Re₇Fe (Fm-3m), lattice fixed to that of Mn₇Fe by LDA (VWN) => density of states within about 0.2 eV of the Fermi level 0.620 states/eV per atom, largest spin moment on one atom 0.000 μB
CaCdZnSi₂ (I-4m2) by LDA => density of states within about 0.2 eV of the Fermi level 0.296 states/eV per atom
V₅Mo₄ (P-3m1) by HISS => density of states within about 0.2 eV of the Fermi level 0.742 states/eV per atom
Mg₃Pt₂Sn₄ (C2/m) by TPSS => density of states within about 0.2 eV of the Fermi level 0.360 states/eV per atom
neptunium (Np) (P4/nmm), (001)-plane biaxial strain: +1.2% by PBEsol+SOC => density of states within about 0.2 eV of the Fermi level 2.634 states/eV per atom, mean Fermi velocity 1.558 10⁵ m/s
Ta₃Sn (Pm-3n) by r2SCAN => density of states within about 0.2 eV of the Fermi level 1.095 states/eV per atom
TaNbRuCo3 (R3m), +2.4% biaxial strain in the (11-20) plane by LDA => density of states within about 0.2 eV of the Fermi level 1.548 states/eV per atom, largest spin moment on one atom 0.033 μB
ZrCoAs (P4/nmm) by HSE06 => density of states within about 0.2 eV of the Fermi level 0.308 states/eV per atom